Computed values

transition state of the gas-phase ligand exchange MoH2(EtCp)2 + AlH3 → MoH3(EtCp) + AlH2(EtCp), 2-step reaction in the singlet state, step 2 by ωB97X-D3(BJ) -> distance between the Al and C atoms that become bonded in the reaction 1.97 Å, Mayer bond order of the new Al–C bond made by the reaction 0.97
TS of the ligand exchange Co(CH2CHCH2)(CO)3(g) + Al(C2H5)3(g) → Co(C2H5)(CO)3(g) + Al(CH2CHCH2)(C2H5)2(g), 2-step reaction in the singlet state, step 2 by ωB97X-D3(BJ) -> distance between the Al and C atoms that become bonded in the reaction 2.39 Å, Mayer bond order of the new Al–C bond made by the reaction 0.70
TS of the ligand exchange GaH2(CH3)(g) + AlH3(g) → GaH3(g) + AlH2(CH3)(g), on the S = 0 spin surface by ωB97X-D3(BJ) -> interatomic distance R(Al-C) of the incipient bond 2.82 Å, Mayer bond order of the forming Al-C bond 0.15
the product complex of the gas-phase ligand exchange AlH(CH3)2 + Al(N(CH3)2)3 → AlH(N(CH3)2)(CH3) + Al(N(CH3)2)2(CH3), singlet by ωB97X-D3(BJ) -> distance between the Al and C atoms that become bonded in the reaction 1.96 Å, Mayer bond order of the new Al–C bond made by the reaction 1.19
transition state of the gas-phase ligand exchange Ni(EtCp)2 + Al(CH3)3 → Ni(EtCp)(CH3) + Al(EtCp)(CH3)2, step 1 of 2 on the triplet surface by ωB97X-D3(BJ) -> distance between the Al and C atoms that become bonded in the reaction 2.45 Å, Mayer bond order of the new Al–C bond made by the reaction 0.34